Computed values

Within DFT (r2SCAN), an O atom (bonded to 2 Ga and 1 Zn; 2.61 Å from the defect) at interstitial H (charge +1; as a hydroxyl; nearest metals Zn at 2.4 Å, Zn at 2.5 Å, Zn at 2.7 Å, Ga at 3.1 Å and Ga at 3.1 Å) in amorphous In-Ga-Zn oxide (In:Ga:Zn = 1:2:1) (remark: not checked against measurements; a learned potential made the glass; without the cell's charged background, about 0.2 eV higher per unit of positive charge; with the core hole its sign may differ) is found to have an initial-state contribution to the O 1s binding energy shift from the average over O atoms in the defect-free film of 0.34 eV and an O 1s binding energy shift in the initial-state approximation, relative to the same atom without the defect of 0.16 eV.

An O atom (bonded to 4 In; 2.72 Å from the defect) at an O vacancy holding two H (charge +2; as one H on metal and a hydroxyl; the missing O was bonded to 4 In; nearest metals In at 2.1 Å, In at 2.5 Å, In at 2.8 Å, In at 2.9 Å and In at 3.5 Å) in amorphous In2O3 was studied in DFT (r2SCAN) (remark: not checked against measurements; a learned potential made the glass; without the cell's charged background, about 0.2 eV higher per unit of positive charge; with the core hole its sign may differ), where its initial-state contribution to the O 1s binding energy shift from the average over O atoms in the defect-free film equals 0.54 eV and its O 1s binding energy shift in the initial-state approximation, relative to the same atom without the defect equals 0.38 eV.

Within DFT (r2SCAN), an O atom (bonded to 2 In and 1 Zn; to 2 In, 1 Ga and 1 Zn without the defect; 3.56 Å from the defect) at interstitial H (charge -1; as a hydroxyl; nearest metals Zn at 2.1 Å, Zn at 2.3 Å, Ga at 2.3 Å, In at 2.7 Å and In at 3.0 Å) in amorphous In-Ga-Zn oxide (In:Ga:Zn = 2:1:1) (remark: not checked against measurements; a learned potential made the glass; it may ionize in a larger cell; metals trap two of the electrons, and in HSE06 such forms are almost never as stable as charge +1; without the cell's charged background, about 0.2 eV higher per unit of positive charge; with the core hole its sign may differ) is found to have an initial-state contribution to the O 1s binding energy shift from the average over O atoms in the defect-free film of -0.83 eV and an O 1s binding energy shift in the initial-state approximation, relative to the same atom without the defect of -0.60 eV.

An O atom (bonded to 2 In, 1 Ga and 1 Zn; 2.90 Å from the defect) at interstitial H (charge -1; as a hydroxyl; nearest metals Ga at 2.2 Å, In at 2.5 Å, Zn at 2.6 Å, Ga at 2.7 Å and Ga at 2.8 Å) in InGaZnO$_{4}$ quenched into the amorphous state at 3 K ps⁻¹ was studied in DFT (r2SCAN) (remark: not checked against measurements; a learned potential made the glass; it may ionize in a larger cell; metals trap two of the electrons, and in HSE06 such forms are almost never as stable as charge +1; includes a lasting rearrangement of the glass; without the cell's charged background, about 0.2 eV higher per unit of positive charge; with the core hole its sign may differ), where its initial-state contribution to the O 1s binding energy shift from the average over O atoms in the defect-free film equals -0.07 eV and its O 1s binding energy shift in the initial-state approximation, relative to the same atom without the defect equals 0.37 eV.

Within DFT (r2SCAN), an O atom (bonded to 2 In and 2 Zn; 3.17 Å from the defect) at an O vacancy (charge 0; the missing O was bonded to 1 In, 1 Ga and 1 Zn; nearest metals Ga at 1.4 Å, In at 1.8 Å, Zn at 2.4 Å, Zn at 3.2 Å and Zn at 3.3 Å) in amorphous In-Ga-Zn oxide (In:Ga:Zn = 1:1:2) (remark: not checked against measurements; a learned potential made the glass; with the core hole its sign may differ) is found to have an initial-state contribution to the O 1s binding energy shift from the average over O atoms in the defect-free film of -0.05 eV and an O 1s binding energy shift in the initial-state approximation, relative to the same atom without the defect of 0.05 eV.

Within DFT (r2SCAN), an O atom (bonded to 3 In; 2.72 Å from the defect) at an O vacancy holding one H (charge +1; as H on metal; the missing O was bonded to 4 In; nearest metals In at 2.1 Å, In at 2.2 Å, In at 2.8 Å, Zn at 3.2 Å and In at 3.2 Å) in amorphous In-Zn oxide (In:Zn = 1:1) (remark: not checked against measurements; a learned potential made the glass; includes a lasting rearrangement of the glass; without the cell's charged background, about 0.2 eV higher per unit of positive charge; with the core hole its sign may differ) is found to have an initial-state contribution to the O 1s binding energy shift from the average over O atoms in the defect-free film of -0.46 eV and an O 1s binding energy shift in the initial-state approximation, relative to the same atom without the defect of -0.21 eV.

An O atom (bonded to 1 In, 1 Ga and 1 Zn; 3.30 Å from the defect) at interstitial H (charge +1; as a hydroxyl; nearest metals In at 2.7 Å, Ga at 2.7 Å, In at 2.7 Å, In at 2.8 Å and In at 2.9 Å) in amorphous 4:1:1 indium-gallium-zinc oxide was studied in DFT (r2SCAN) (remark: not checked against measurements; a learned potential made the glass; without the cell's charged background, about 0.2 eV higher per unit of positive charge; with the core hole its sign may differ), where its initial-state contribution to the O 1s binding energy shift from the average over O atoms in the defect-free film equals 0.09 eV and its O 1s binding energy shift in the initial-state approximation, relative to the same atom without the defect equals 0.10 eV.

Within DFT (r2SCAN), an O atom (bonded to 1 Ga and 3 Zn; 3.27 Å from the defect) at an O vacancy (charge +2; the missing O was bonded to 4 Zn; nearest metals Zn at 2.2 Å, Zn at 2.3 Å, Zn at 2.5 Å, Zn at 2.6 Å and Zn at 2.7 Å) in amorphous 1:3:6 indium-gallium-zinc oxide (remark: not checked against measurements; a learned potential made the glass; without the cell's charged background, about 0.2 eV higher per unit of positive charge; with the core hole its sign may differ) is found to have an initial-state contribution to the O 1s binding energy shift from the average over O atoms in the defect-free film of 0.55 eV and an O 1s binding energy shift in the initial-state approximation, relative to the same atom without the defect of 0.31 eV.

An O atom (bonded to 1 Ga and 3 Zn; to 1 Ga and 2 Zn without the defect; 3.19 Å from the defect) at interstitial H (charge -1; as H on metal; nearest metals Ga at 1.6 Å, Ga at 2.4 Å, Zn at 2.4 Å, Ga at 2.8 Å and Zn at 2.9 Å) in amorphous In-Ga-Zn oxide (In:Ga:Zn = 1:3:2) was studied in DFT (r2SCAN) (remark: not checked against measurements; a learned potential made the glass; usually not the lowest form at this charge; includes a lasting rearrangement of the glass; without the cell's charged background, about 0.2 eV higher per unit of positive charge; with the core hole its sign may differ), where its initial-state contribution to the O 1s binding energy shift from the average over O atoms in the defect-free film equals -0.46 eV and its O 1s binding energy shift in the initial-state approximation, relative to the same atom without the defect equals -0.18 eV.

An O atom (bonded to 2 In and 2 Ga; 3.72 Å from the defect) at interstitial H (charge -1; as a hydroxyl; nearest metals Ga at 2.5 Å, In at 2.6 Å, In at 2.8 Å, In at 2.9 Å and In at 3.0 Å) in amorphous indium gallium oxide with an atomic In:Ga ratio of 1:1 was studied in DFT (r2SCAN) (remark: not checked against measurements; a learned potential made the glass; metals trap two of the electrons, and in HSE06 such forms are almost never as stable as charge +1; includes a lasting rearrangement of the glass; without the cell's charged background, about 0.2 eV higher per unit of positive charge; with the core hole its sign may differ), where its initial-state contribution to the O 1s binding energy shift from the average over O atoms in the defect-free film equals -0.19 eV and its O 1s binding energy shift in the initial-state approximation, relative to the same atom without the defect equals -0.12 eV.

An O atom (neighbours Ga at 1.91 Å (which has 5 O), Ga at 1.93 Å (4 O), In at 2.21 Å (6 O), In at 2.35 Å (5 O); 2.06 Å from the defect) at an O vacancy (charge +2; the missing O was bonded to 1 In and 2 Ga; nearest metals In at 1.9 Å, Ga at 2.0 Å, Ga at 2.1 Å, In at 3.3 Å and In at 3.4 Å) in amorphous indium gallium oxide with an atomic In:Ga ratio of 1:2 was studied in DFT (r2SCAN) (remark: not checked against measurements; a learned potential made the glass; includes a lasting rearrangement of the glass; without the cell's charged background, about 0.2 eV higher per unit of positive charge; with the core hole its sign may differ), where its initial-state contribution to the O 1s binding energy shift from the average over O atoms in the defect-free film equals 0.94 eV and its O 1s binding energy shift in the initial-state approximation, relative to the same atom without the defect equals 1.02 eV.

An O atom (bonded to 1 Ga and 2 Zn; to 1 Ga and 3 Zn without the defect; 3.19 Å from the defect) at an O vacancy (charge +2; the missing O was bonded to 1 Ga and 2 Zn; nearest metals Ga at 1.9 Å, Zn at 2.9 Å, Ga at 2.9 Å, Zn at 3.0 Å and Zn at 3.1 Å) in amorphous gallium zinc oxide with an atomic Ga:Zn ratio of 2:1 was studied in DFT (r2SCAN) (remark: not checked against measurements; a learned potential made the glass; without the cell's charged background, about 0.2 eV higher per unit of positive charge; with the core hole its sign may differ), where its initial-state contribution to the O 1s binding energy shift from the average over O atoms in the defect-free film equals -0.38 eV and its O 1s binding energy shift in the initial-state approximation, relative to the same atom without the defect equals 0.35 eV.

An O atom (bonded to 3 In and 1 Ga; 2.59 Å from the defect) at interstitial H (charge -1; as a hydroxyl; nearest metals Ga at 2.4 Å, In at 2.4 Å, Ga at 2.4 Å, In at 2.7 Å and Ga at 2.7 Å) in amorphous indium gallium oxide with an atomic In:Ga ratio of 2:1 was studied in DFT (r2SCAN) (remark: not checked against measurements; a learned potential made the glass; the structure isn't a minimum in HSE06; metals trap two of the electrons, and in HSE06 such forms are almost never as stable as charge +1; without the cell's charged background, about 0.2 eV higher per unit of positive charge; with the core hole its sign may differ), where its initial-state contribution to the O 1s binding energy shift from the average over O atoms in the defect-free film equals -0.22 eV and its O 1s binding energy shift in the initial-state approximation, relative to the same atom without the defect equals -0.09 eV.

Within DFT (r2SCAN), an O atom (bonded to 1 In and 3 Zn; 3.11 Å from the defect) at an O vacancy (charge +2; the missing O was bonded to 4 In; nearest metals In at 1.7 Å, In at 2.1 Å, In at 2.3 Å, In at 2.5 Å and Zn at 3.2 Å) in amorphous 5:1:6 indium-gallium-zinc oxide (remark: not checked against measurements; a learned potential made the glass; includes a lasting rearrangement of the glass; without the cell's charged background, about 0.2 eV higher per unit of positive charge; with the core hole its sign may differ) is found to have an initial-state contribution to the O 1s binding energy shift from the average over O atoms in the defect-free film of 0.47 eV and an O 1s binding energy shift in the initial-state approximation, relative to the same atom without the defect of 0.11 eV.

An O atom (bonded to 3 In; 2.73 Å from the defect) at interstitial H (charge +1; as a hydroxyl; nearest metals Ga at 2.3 Å, Ga at 2.3 Å, Zn at 2.7 Å, In at 2.8 Å and Zn at 3.0 Å) in amorphous 2:1:2 indium-gallium-zinc oxide was studied in DFT (r2SCAN) (remark: not checked against measurements; a learned potential made the glass; without the cell's charged background, about 0.2 eV higher per unit of positive charge; with the core hole its sign may differ), where its initial-state contribution to the O 1s binding energy shift from the average over O atoms in the defect-free film equals -0.14 eV and its O 1s binding energy shift in the initial-state approximation, relative to the same atom without the defect equals 0.01 eV.

An O atom (bonded to 1 In, 1 Ga and 1 Zn; 3.90 Å from the defect) at an O vacancy (charge +2; the missing O was bonded to 3 In; nearest metals In at 2.1 Å, In at 2.4 Å, In at 2.5 Å, Ga at 3.1 Å and Zn at 3.5 Å) in amorphous 5:1:3 indium-gallium-zinc oxide was studied in DFT (r2SCAN) (remark: not checked against measurements; a learned potential made the glass; without the cell's charged background, about 0.2 eV higher per unit of positive charge; with the core hole its sign may differ), where its initial-state contribution to the O 1s binding energy shift from the average over O atoms in the defect-free film equals -0.12 eV and its O 1s binding energy shift in the initial-state approximation, relative to the same atom without the defect equals 0.03 eV.

Within DFT (r2SCAN), an O atom (bonded to 4 Zn; 2.89 Å from the defect) at an O vacancy holding two H (charge 0; as two H on metals; the missing O was bonded to 1 Ga and 3 Zn; nearest metals Zn at 1.6 Å, Ga at 1.9 Å, Zn at 1.9 Å, Zn at 3.0 Å and Zn at 3.2 Å) in amorphous gallium zinc oxide with an atomic Ga:Zn ratio of 1:2 (remark: not checked against measurements; a learned potential made the glass; with the core hole its sign may differ) is found to have an initial-state contribution to the O 1s binding energy shift from the average over O atoms in the defect-free film of -0.23 eV and an O 1s binding energy shift in the initial-state approximation, relative to the same atom without the defect of -0.06 eV.

Within DFT (r2SCAN), an O atom (bonded to 1 Ga and 2 Zn; 1.62 Å from the defect) at interstitial H (charge -1; as a hydroxyl; nearest metals Ga at 2.4 Å, Zn at 2.6 Å, Zn at 2.6 Å, In at 2.8 Å and Ga at 2.9 Å) in amorphous 2:2:1 indium-gallium-zinc oxide (remark: not checked against measurements; a learned potential made the glass; it may ionize in a larger cell; metals trap two of the electrons, and in HSE06 such forms are almost never as stable as charge +1; without the cell's charged background, about 0.2 eV higher per unit of positive charge; with the core hole its sign may differ) is found to have an initial-state contribution to the O 1s binding energy shift from the average over O atoms in the defect-free film of -0.24 eV and an O 1s binding energy shift in the initial-state approximation, relative to the same atom without the defect of 0.31 eV.

An O atom (bonded to 1 In and 2 Ga; 2.81 Å from the defect) at interstitial H (charge +1; as a hydroxyl; nearest metals Ga at 2.4 Å, In at 2.6 Å, In at 2.6 Å, Zn at 2.7 Å and In at 2.8 Å) in amorphous 3:1:2 indium-gallium-zinc oxide was studied in DFT (r2SCAN) (remark: not checked against measurements; a learned potential made the glass; without the cell's charged background, about 0.2 eV higher per unit of positive charge; with the core hole its sign may differ), where its initial-state contribution to the O 1s binding energy shift from the average over O atoms in the defect-free film equals 0.57 eV and its O 1s binding energy shift in the initial-state approximation, relative to the same atom without the defect equals 0.19 eV.

Within DFT (r2SCAN), an O atom (bonded to 1 In and 2 Zn; to 1 In and 3 Zn without the defect; 1.70 Å from the defect) at an O vacancy holding two H (charge +2; as one H on metal and a hydroxyl; the missing O was bonded to 2 In and 2 Zn; nearest metals Zn at 1.9 Å, In at 2.0 Å, In at 2.3 Å, Zn at 3.0 Å and Zn at 3.5 Å) in amorphous indium zinc oxide with an atomic In:Zn ratio of 1:2 (remark: not checked against measurements; a learned potential made the glass; without the cell's charged background, about 0.2 eV higher per unit of positive charge; with the core hole its sign may differ) is found to have an initial-state contribution to the O 1s binding energy shift from the average over O atoms in the defect-free film of -0.46 eV and an O 1s binding energy shift in the initial-state approximation, relative to the same atom without the defect of -0.07 eV.

Within DFT (r2SCAN), an O atom (bonded to 4 In; 2.74 Å from the defect) at an O vacancy holding one H (charge +1; as H on metal; the missing O was bonded to 3 In and 1 Zn; nearest metals In at 1.9 Å, Zn at 2.0 Å, In at 2.5 Å, In at 3.1 Å and Zn at 3.5 Å) in amorphous In-Ga-Zn oxide (In:Ga:Zn = 4:2:3) (remark: not checked against measurements; a learned potential made the glass; without the cell's charged background, about 0.2 eV higher per unit of positive charge; with the core hole its sign may differ) is found to have an initial-state contribution to the O 1s binding energy shift from the average over O atoms in the defect-free film of 0.03 eV and an O 1s binding energy shift in the initial-state approximation, relative to the same atom without the defect of -0.09 eV.

Within DFT (r2SCAN), an O atom (bonded to 4 In; 3.56 Å from the defect) at an O vacancy (charge 0; the missing O was bonded to 3 In; nearest metals In at 2.0 Å, In at 2.1 Å, In at 2.3 Å, In at 2.9 Å and Zn at 3.2 Å) in amorphous 10:1:1 indium-gallium-zinc oxide (remark: not checked against measurements; a learned potential made the glass; it may ionize in a larger cell; with the core hole its sign may differ) is found to have an initial-state contribution to the O 1s binding energy shift from the average over O atoms in the defect-free film of 0.40 eV and an O 1s binding energy shift in the initial-state approximation, relative to the same atom without the defect of 0.13 eV.